Task: estimate the GGA-PBEsol result for Li5Cl4Br in I4/mmm.
Answer: a-axis lattice constant 3.642 Å, unit cell dimension c 25.66 Å, ρ 2.503 g/cm^3, ⟨d$_{NN}$⟩ 2.505 Å, min. Li–1NN distance 2.472 Å and maximum first-shell bond length around lithium 2.694 Å

Task: estimate the PW91 result for AlGa$_4$As$_5$ in Cm, #8 (+2% uniaxial strain along [010], other dimensions held) (remark: doubtful: the gap is so narrow that the bands may be inverted).
Answer: effective mass of electrons 0.02 mₑ

Task: estimate the r²SCAN result for RhO$_2$ in Fm-3m, #225 (remark: doubtful: it includes the strain energy of another functional's geometry).
Answer: ΔE relative to the rutile structure 336.7 meV/atom

Task: estimate the GGA-PBEsol result for Nb$_2$KRbO$_6$ in P4/mmm, #123.
Answer: effective mass of electrons 0.38 mₑ

Q: What does r²SCAN give for GaIn$_3$S$_4$ in Cmmm, #65 (on the lattice of In3GaSe4)?
A: The lowest optical phonon frequency at Γ (imaginary shown as negative) is -212.3 cm-1.

Task: estimate the GGA-PBEsol result for Sm₂CuS₄ in I4/mmm, #139.
Answer: electronic DOS in a window of about ±0.2 eV centered on the Fermi energy 2.506 states/eV per atom, spin polarisation in the vicinity of the Fermi level 89.45 % and maximum local spin moment 5.258 μB

Task: estimate the GGA-PBEsol result for GeSiO$_4$ in P321, #150 (P321 order with 62% unlike pairs).
Answer: total-energy difference E − E(ordered P63) -4.000 meV/atom

Task: estimate the rev-vdW-DF2 result for Ge$_4$S$_2$SeTe in Pm, #6.
Answer: directionally averaged hole effective mass (harmonic mean) 0.290 mₑ